At the r2SCAN+U level, the (010) surface of MnFeF5 [C2/c] shows a surface energy of 0.55 J/m².